Computed values

When the etch step (*Ge)2(*GeBr)GeBr + Br(g) → Ge-Br-Ge, with the radical bridging the two atoms whose bond has parted (Br• breaking the Ge-Ge dimer bond) on Br-terminated Ge(100)-(2×1), one Br per dimer atom (A = 1.28 nm² per surface cell) is calculated with r2SCAN+rVV10, the d_Ge-Br (new bond, product) is 2.37 Å.